Simulation summary

At the PBEsol + transition-state theory with r²SCAN vibrations level, Si vacancy in Mo5Si3 (I4/mcm) (remark: the same calculation in r2SCAN missed its lab check on diffusion in compounds; a lower path may exist) shows a log₁₀(Dd / cm² s⁻¹) of the defect itself at 300 °C, perpendicular to the c axis of -49.4.
At the LAK on r²SCAN geometries level, a Zn atom (bonded to 5 O at 2.01 to 2.22 Å) in a-In–Ga–Zn–O with cation ratio In:Ga:Zn = 4:2:3 (melt-quench model no. 1, without defects) (remark: such values missed their lab check; a learned potential made the glass) shows a ⁶⁷Zn quadrupole coupling constant (C_Q) of -11.6 MHz.
According to HSE06 (relaxed in HSE06), a hole-induced peroxide defect in amorphous Ga₂O₃ (self-trapped holes, net charge +2) (located within a few Å of an O atom contributing to the VBM, whose bonds to Ga were originally 1.78, 1.92 and 1.94 Å long) (remark: a learned potential made the glass; not checked against measurements, and a related check on crystals missed; one site in one model) has a (2+/0) charge transition level below the CBM of 2.25 eV and a (2+/0) charge transition level above the VBM of 1.36 eV.
According to HSE06 ΔSCF on r²SCAN+rVV10 geometries, a surface Al atom (bonded to 5 O; 1.5 Å below the adsorbate-free surface's top heavy atom) beside reacted SiHMe3 (split into C2H7Si (on Al and O) and CH3 (on Al)) on bare α-Al2O3(0001) (coverage 0.73 per nm²) (remark: its lab check passed, but had no case like this; other products may be lower) has an Al 2p3/2 binding energy shift relative to the substrate peak of 0.29 eV.
According to r²SCAN+rVV10, the reaction O-H* + Ru(tmm)(CO)3 → O-Ru(CO)3(tmm·H)* (Ru(tmm)(CO)3 = tricarbonyl(trimethylenemethane)ruthenium) at a full inhibitor layer of aniline (bound by aniline → C6H6N* + H*; 1.4 per nm²), less one molecule per cell, on dried amorphous SiO2, with strained, exposed Si and 1.4 free OH per nm² (1.45 nm² cell) (remark: not checked against measurements; one patch of a glass that a learned potential made; the slab has a lower form) has a saddle-point energy relative to the isolated reactants of 0.40 eV, an activation energy from the adsorbed state of 1.07 eV, a shift of the transition-state energy by the inhibitor, inhibited less uninhibited surface, each at its best site of 0.19 eV and a final-state energy with products adsorbed, relative to reactants at infinite separation of -0.93 eV.
At the rev-vdW-DF2//r²SCAN+rVV10 level, the reaction H* + H* → H2(g) (recombinative desorption) at neighbouring atoms of two dimers in one row (Ge-H and Ge-H) on otherwise clean Si(001)-2×1, with its top two layers of Ge (2.36 nm² cell) (remark: r2SCAN+rVV10 missed its lab check on barriers; the reference surface relaxed to a lower form) shows a forward activation energy of 1.18 eV and an energy barrier of the reverse surface reaction, from adsorbed products of 0.67 eV.
According to ωB97M-V/C-PCM//B3LYP-D4 with no outer waters and a literature proton hydration energy, the loss of H⁺ from [In(C₆H₄O₂)(H₂O)₄]⁺ to give [In(C₆H₄O₂)(OH)(H₂O)₃] in water (ligand, in any protonation state: catecholate) (remark: the same calculation in ωB97M-V/SMD missed its lab check) has an acidity constant pK_a at 25 °C of -1.7.
According to PBE0-D3(BJ)//ωB97X-D3(BJ), the Cl-loss channel forming Sn(OH)₃⁻ in DEA to gaseous SnCl(OH)₃ (remark: not checked against measurements) has a thermochemical reaction threshold ΔE(0 K) of 0.80 eV.
According to PBEsol ΔSCF on HSE06 geometries, a Si atom (bonded to 4 O at 1.61 to 1.68 Å; 3.3 Å from the defect's centre; 0.6 Å into the amorphous SiO2 from the interface) at an O vacancy with added 2 H (charge +4; 0.9 Å into the amorphous SiO2 from the interface) in a stack of monoclinic-phase (001) HfO₂ on top of a-SiO₂ (remark: atoms' shifts narrowly missed their lab check; one small model of the interface; includes a wider rearrangement of the stack; atoms move off their sites; the passivant doesn't stay bonded at the defect; the defect has rebonded away from its first site; the frozen core made Si's shifts 12% too large in test molecules) has a ΔBE (Si 2p, same atom, with defect minus without) of 0.45 eV, a Si 2p initial-state shift referenced to the same atom without the defect of 0.44 eV and a final-state component of the Si 2p CLS vs. the same atom in the defect-free cell of 0.01 eV.
At the GGA-PBEsol level, primitive tetragonal Rh₄LuB₄ (geometry optimized at the r²SCAN level) shows an a-axis ρ₀λ figure of merit in the constant-mean-free-path approximation of 12.7 ×10⁻¹⁶ Ω m², a ρ₀λ product along c (constant mean free path approximation) of 15.6 ×10⁻¹⁶ Ω m² and a constant-mean-free-path ρλ (harmonic mean over the three principal axes) of 13.6 ×10⁻¹⁶ Ω m².
At the HSE06 on r²SCAN+rVV10 geometries level, Zn-Si co-doped h-BN-like AlN (8.33% Zn, 8.33% Si of cation sites), constrained to be planar (in-plane lattice fixed to that of wurtzite (0001) at -2% biaxial strain, one Al₄₀Zn₄Si₄N₄₈ special quasirandom structure) (remark: not checked against measurements) shows a valence band maximum relative to that of the wurtzite film, aligned at the anions of 0.84 eV and an anion-aligned CBM shift from the wurtzite film of 0.48 eV.
At the r²SCAN+rVV10 level, Li interstitial inside the layer of free-standing monolayer 2H-WSe₂ (remark: the same atoms are lower as another defect; not checked against measurements) shows a binding energy of the free neutral atom to the sheet (positive if bound) of -1.72 eV.
According to LAK on r²SCAN geometries, an In atom (neighbours O at 2.13, 2.16, 2.20, 2.25 and 2.39 Å; nearest metal Ga at 3.00 Å; 2.0 Å from the defect) with the most spin in its sphere at an O vacancy (charge +1; the missing O was bonded to 1 In and 2 Ga; nearest metals In at 2.0 Å, Ga at 2.0 Å, Ga at 3.1 Å, Ga at 3.1 Å and Ga at 3.5 Å) in amorphous indium gallium oxide with an atomic In:Ga ratio of 1:5 (remark: a learned potential made the glass; this form is never the stable one in HSE06) has a spin-up minus spin-down s-electron count in the atomic PAW sphere of 0.102 electrons, a np↑ − np↓ within the atomic PAW sphere of 0.057 electrons and a d-projected spin population within the atomic PAW sphere of 0.006 electrons.
At the r²SCAN+rVV10 level, Bi(OtBu)3 adsorbed on bare Cu(111) (undissociated, 0.67 molecules/nm²) shows a slab deformation energy of 0.35 eV, an adsorbate contribution to the deformation energy of 2.67 eV, an interaction energy of the deformed adsorbate and surface of -5.71 eV and a nonlocal vdW term of the adsorption energy of -1.27 eV.
At the RPBE-D3//r²SCAN+rVV10 level, H₂O₂ adsorbed at the bare (110) facet of InP (coverage 0.68 per nm², reacted: split into O (on P) and OH2 (on In), 1 O-O and 1 O-H bonds opened and 1 O-H bond formed) (remark: the same calculation in r2SCAN+rVV10 missed its lab check; other products may be lower) shows a reactive adsorption energy relative to the gas-phase molecule (negative = exothermic) of -3.87 eV.
According to r²SCAN+rVV10 on rescaled rev-vdW-DF2 geometries, Al/Ni-terminated NiAl(110) with one Ni atom 4.2 Å below the surface replaced by N (N moves off-site on relaxation) (remark: the same calculation in rev-vdW-DF2 missed its lab check on pure metals) has a substitutional formation energy E_f (μ_N from gaseous NH₃ minus 3/2 H₂, μ_Ni from ferromagnetic solid Ni) of 2.36 eV.
At the r2SCAN meta-GGA level, an O atom (bonded to 2 In and 2 Zn; 2.63 Å from the defect) at an O vacancy holding one H (charge -1; as H on metal; the missing O was bonded to 3 In and 1 Ga; nearest metals Ga at 1.6 Å, In at 2.2 Å, In at 2.4 Å, In at 2.5 Å and Ga at 3.4 Å) in a-In–Ga–Zn–O with cation ratio In:Ga:Zn = 2:1:2 (remark: not checked against measurements; a learned potential made the glass; it may ionize in a larger cell; metals trap two of the electrons, and in HSE06 such forms are almost never as stable as charge +1; includes a lasting rearrangement of the glass; without the cell's charged background, about 0.2 eV higher per unit of positive charge; with the core hole its sign may differ) shows an O 1s binding energy shift in the initial-state approximation, relative to the O mean in the pristine film of 0.03 eV and a change in the atom's initial-state O 1s binding energy on introducing the defect of -0.25 eV.
According to r2SCAN meta-GGA, H_i in low-density a-InGaZnO₄ (ρ = 4.75 g/cm³) (168-atom cell, configuration 3) (remark: a learned potential made the glass; not checked against measurements) has a site-averaged energy over all O sites above the lowest-energy form found, q = +1 of 0.98 eV and a root-mean-square deviation of the site energy from its mean over all O sites, q = +1 of 0.41 eV.
At the r²SCAN+rVV10 level, a free-standing (11-20) film of 10 cation layers cut from wurtzite (P63mc) GaN (with 1 HF taken up on each face per 29 Å² cell) (remark: not checked against measurements) shows an effective coordination number in cation layer 1 from the surface, averaged over both faces of 3.4, an effective coordination number in cation layer 2 from the surface, averaged over both faces of 4.0, an effective coordination number in cation layer 3 from the surface, averaged over both faces of 4.0, an effective coordination number in cation layer 4 from the surface, averaged over both faces of 4.0 and an effective coordination number in cation layer 5 from the surface, averaged over both faces of 4.0.
At the RPBE ΔSCF on r²SCAN+rVV10 geometries level, a Cl atom (bonded to 3 Mo of the surface; one of 2 alike) of reacted SOCl2 (split into S (on Mo), O (on Mo) and 2 × Cl (on Mo)) on clean Mo(110) (surface concentration Γ = 0.89 nm⁻²) (remark: not checked against measurements; other products may be lower) shows a Cl 2p3/2 BE shift (after adding the work function of the surface without adsorbates, reference: Cl attached to S in SOCl₂ vapor) of -2.50 eV.
According to ωB97M-V//r²SCAN+rVV10, the reaction C2H5O* → C2H4 + O* + H* at a full inhibitor layer of ethanol (bound by EtOH + OH* → C2H5O* + H2O; 4.1 per nm²) on amorphous TiO₂ with 4.1 OH/nm² (supercell area of 1.46 nm²) (remark: r2SCAN+rVV10 missed its lab check on layers' densities and losses; one patch of a glass that a learned potential made) has a barrier height of 1.75 eV, a ΔE_rxn to the adsorbed products of 0.21 eV, an energy change of reaction, with the gaseous product released from the surface of 0.70 eV and a product desorption energy of 0.49 eV.
According to r2SCAN meta-GGA, wurtzite-type AlN with magnesium substituted on 6.25% and tungsten on 2.08% of the cation sites (no applied stress, one SQS realization with cell contents Al₄₄Mg₃WN₄₈) has a longitudinal acoustic velocity along c (open circuit) of 10.30 km s⁻¹.
At the DFT-LDA level, P42/nmc-phase Hf₀.₅Zr₀.₅O₂ whose cation sites are 6.25% La and whose O sites are 1.56% vacant, the vacancies compensating the dopant (on a (111) polar-phase template at +3% epitaxial strain, in its own energetically favored orientation, one Hf₁₅Zr₁₅La₂O₆₃ quasirandom configuration) (remark: not checked against measurements; the tetragonal cell is distorted, and is tetragonal only on average) shows an average high-frequency dielectric constant ε∞ of 5.28.
At the optB88-vdW//rev-vdW-DF2 level, SiCl3F adsorbed on Si-terminated C54-TiSi2(111) (remark: the same calculation in rev-vdW-DF2 missed its lab check) shows a binding energy to the surface (negative if bound) of -0.48 eV and an energy of formation from HF(g), SiH₄(g), HCl(g) and H₂(g) of -4.24 eV.
At the RPBE on r²SCAN+rVV10 geometries level, a shorted MIM structure with NbN(001) plates and a (001)-oriented Pca2_1 Hf₀.₅Zr₀.₅O₂ insulator (thickness: 8 cation planes, alloy: ordered, electrodes: NbN (B1) strained to the film, model: abrupt single-domain, P reference: cubic fluorite) (remark: the same calculation in r2SCAN+rVV10 missed its lab check; the electrode is strained by up to 6.6%; includes any change in the interface's bonding) shows a switching-induced shift of the electron injection barrier (P away from minus toward the electrode) of 0.73 eV.
According to TASK on r²SCAN geometries, InP (F-43m) with C replacing 3.12% of the P atoms (6.1×10²⁰ cm⁻³) (neutral dopants in a periodic supercell, lattice constants fixed at the undoped r2SCAN+rVV10 values, without SOC) (remark: not checked against measurements) has a hole–dopant scattering potential (rms matrix element × cell volume) for states 0.53 Å⁻¹ apart and 0.23 eV from the band edge of 34 eV Å³.
According to r²SCAN + Boltzmann transport, Ta2AlC MAX phase (P63/mmc) (remark: this method missed its lab check) has a phonon-limited electrical resistivity along a at 673 K of 25.2 uOhm cm, a phonon-limited electrical resistivity along c at 673 K of 135 uOhm cm and a phonon-limited electrical resistivity at 673 K, averaged over directions of 34.6 uOhm cm.
At the harmonic transition-state theory on optB88-vdW//rev-vdW-DF2 level, acac transfer from adsorbed Al(acac)(CH₃) to the Al/Sc-terminated Al₃Sc(111) surface to leave adsorbed Al(CH₃) (acac: acetylacetonate) (remark: the same calculation in rev-vdW-DF2 missed its lab check on barriers; DFT didn't follow the whole path) shows a log10(k1/s⁻¹), forward step, T = 200 °C of 7.0, a log10(k1/s⁻¹), forward step, T = 300 °C of 8.0, a log10(k1/s⁻¹), forward step, T = 400 °C of 8.6 and a log10 of the reverse rate coefficient in s⁻¹ per surface site at 300 °C, for unit coverages of the reacting species of 8.5.
At the transition-state theory on optB88-vdW//r²SCAN+rVV10 level, the reaction Ta(NMe2)5 → C10H29N5Ta* + H* (by C-H scission; Ta(NMe2)5 = pentakis(dimethylamido)tantalum) at a full inhibitor layer of (dimethylamino)trimethylsilane (bound by SiMe3(NMe2) → SiC5H14N* + ½ H2; 1.9 per nm²) on bare Ru(0001) (1.57 nm² cell, gas at 10 Pa) (remark: not checked against measurements; an unconfirmed saddle; the inhibitors move aside, over an unknown barrier; with estimated vibrations) shows an Arrhenius activation energy referenced to the adsorbed state at 250 °C of 0.60 eV, a base-10 logarithm of the unimolecular rate constant from the adsorbed state in s⁻¹ at 250 °C of 3.8, a decadic logarithm of the reverse reaction rate constant, k in s⁻¹, at 250 °C of 12.9 and a log10 of the reaction probability at 250 °C of -9.3.
According to one-shot HSE06 on r²SCAN+rVV10 orbitals and geometries, a Pca2_1 HfO₂ (011) slab in vacuum (8 cation layers) (polarization along c, per 37 Å² cell: 1 H₂O on each side, 1 H⁺ removed from the positive side and added to the negative side) (remark: this method missed its lab check; sensitive to the arrangement of H; the k-mesh can miss a band edge) has a depth of the bulk valence band maximum below the vacuum level of the positive polar face of 8.25 eV and an IP (bulk VBM, P⁻ surface) of 7.90 eV.
At the ωB97X-D3(BJ) level, gaseous S(OH)⁺ (triplet, cation of: hydroxosulfur) shows a ZPE correction of 0.345 eV.
At the PBEsol ΔSCF on r²SCAN+rVV10 geometries level, an O atom (bonded to O, and to Ru of the surface; one of 2 alike) of intact adsorbed O2 on bare RuAl(110) (coverage 1.00 per nm²) (remark: not checked against measurements; at best metastable, as a reacted form is lower) shows a work-function-corrected O 1s binding energy shift vs. O with 2 bonded H neighbours in H₂O vapour (Φ of the adsorbate-free surface added) of -3.95 eV.